compound & case & theory & remark & transition level above the valence band top at a hydrostatic volume change of -1.5% (+3/+2) [eV] & transition level above the valence band top at a hydrostatic volume change of +1.5% (+3/+2) [eV] & transition level above the valence band top at +2% biaxial strain in the (001) plane (+3/+2) [eV] & transition level above the valence band top at -1% strain under uniaxial stress along [100] (+3/+2) [eV] & transition level above the valence band top at +1% strain under uniaxial stress along [100] (+3/+2) [eV] \\
\hline
B4 ZnO & Bi substitutional on Zn, lowest-energy configuration for each charge state & HSE & not checked against measurements & 0.015 & 0.169 & 0.273 & 0.046 & 0.101 \\